Calculated properties

Compound; Case; Method; Remark; Result
bare Si(100), with buckled dimers (p(2×2)); reaction MgCp2 → Mg(C5H5)* + C5H5* (dissociative adsorption), 1.18 nm² cell; HSE06-D3(BJ)//r²SCAN+rVV10; r2SCAN+rVV10 missed its lab check on barriers; "activation barrier (from an intermediate) 0.59 eV; transition-state energy (relative to the separated reactants) -1.36 eV; reverse barrier (from an intermediate) 0.68 eV"
non-crystalline SiO2 with 4.1 F atoms per square nanometre; ligand transfer F* + HCl → Cl* + HF, which hands Cl to a top Si atom (originally bonded to 3 O and 1 F), 1.45 nm² surface cell; rev-vdW-DF2//r²SCAN+rVV10; "r2SCAN+rVV10 missed its lab check on barriers; one patch of a glass that a learned potential made"; "activation barrier (from the adsorbed state) 1.80 eV; transition-state energy (relative to the separated reactants) 1.55 eV; reverse barrier (from the adsorbed products) 1.27 eV; overall barrier (largest rise from any state to a later one, desorption included) 1.80 eV"
OH-terminated amorphous HfO2 (6.7 OH nm⁻²); "reaction C4H9S* → C4H8 + S* + H* at a full inhibitor layer of butanethiol (bound by BuSH + OH* → C4H9S* + H2O; 3.3 per nm²), 1.19 nm² supercell"; r²SCAN+rVV10; "this method missed its lab check on layers' densities and losses; one patch of a glass that a learned potential made"; "activation barrier 2.10 eV; reaction energy (to the adsorbed products) 1.08 eV; reaction energy (to the separated products) 1.79 eV; desorption energy of the gaseous product 0.71 eV"
pristine amorphous Al2O3; reaction HfCl4 → HfCl3* + Cl* (dissociative adsorption), 1.11 nm² supercell; RPBE//r²SCAN+rVV10; "r2SCAN+rVV10 missed its lab check on barriers; one patch of a glass that a learned potential made"; "activation barrier (from the adsorbed state) 0.14 eV; transition-state energy (relative to the separated reactants) -1.42 eV; reverse barrier 0.23 eV"
F/NH-terminated β-Si3N4(0001) (6.0 F/nm², 6.0 NH/nm²); ligand transfer F* + BCl3 → Cl* + BFCl2, which hands Cl to a top Si atom (originally bonded to 3 N and 1 F), 1.50 nm² surface cell; rev-vdW-DF2//r²SCAN+rVV10; r2SCAN+rVV10 missed its lab check on barriers; "activation barrier (from the adsorbed state) 1.51 eV; transition-state energy (relative to the separated reactants) 1.20 eV; reverse barrier (from the adsorbed products) 1.38 eV; overall barrier (largest rise from any state to a later one, desorption included) 1.51 eV"
Si(001)-(2×1) with all other surface sites capped by H; reaction Br* + H* → HBr(g) (recombinative desorption) at neighbouring atoms of two dimers in one row (Ge-Br and Ge-H), 2.36 nm² surface cell; r²SCAN+rVV10; "this method missed its lab check on barriers; no saddle was found"; activation barrier 2.57 eV
hydrogenated amorphous silicon carbonitride (SiCN:H) with 39% H (modelled as Si36N22C28H54); reaction Si-N + HCl → Si-Cl + H-N of one molecule with one Si-N bond, at one 1.77 Å bond picked as typical, with the attacked Si bonded to 3 N and 1 C, and the leaving N to 3 Si at angles of 118° and 122° to the bond; r²SCAN on r²SCAN+rVV10 geometries; "barely checked against measurements; the glass is a bond-switching model; probably about 0.2 eV too low, to judge by coupled cluster on molecules; the highest of 2 saddles; the molecule is no longer intact at the start"; activation barrier (from the molecule's lowest state beside the bond) 0.83 eV